Task: estimate the Stillinger-Weber (force field) result for Cd2HgSSe2 [I-4m2] (remark: without LO-TO splitting).
Answer: highest zone-center phonon 367 cm⁻¹